Simulation summary

Fe7O8 [#160]
functional: r2SCAN
remark: the magnetic order is undecided
magnetic moment per atom: 0.0 μB per atom